We ran PBEsol on Ti3VSi8 (space group C222) and found that its DOS within ~0.4 eV of EF is 0.314 states/eV per atom.

We ran RPBE on YNi2Si2 (space group I4/mmm) and found that its DOS within ~0.4 eV of EF is 0.600 states/eV per atom.